Calculated properties

Task: estimate the GGA-PBEsol result for the (10-10) Sc$_3$Ru$_2$Ir surface (P-3m1) (7.8 Å slab).
Answer: surface energy σ 2.35 J m-2

Task: estimate the HSE result for the (10-11) LaYO$_3$ surface (P6/mmm) (8.1 Å slab).
Answer: surface energy σ 0.72 J m-2